First-principles data

NbRh2 in Fd-3m | rSCAN (remark: doubtful: it includes the strain energy of another functional's geometry) | ΔH_f -0.19 eV per atom
hexagonal V2CSb in P63/mmc, no. 194 | r2SCAN meta-GGA | volume 13.5 Å³ per atom